clean (110) facet of Mo, reaction C2H5O* → C2H4 + OH* at a full inhibitor layer of ethanol (bound by EtOH → C2H5O* + ½ H2; 5.9 per nm²), supercell area of 1.54 nm² by transition-state theory on r2SCAN+rVV10 (remark: this method missed its lab check on layers' densities and losses; the reference surface relaxed to a lower form; with estimated vibrations) → log10 of the prefactor of the forward reaction in s⁻¹ (250 °C) 13.3, log10 of the rate constant of the forward reaction in s⁻¹ (250 °C) 4.9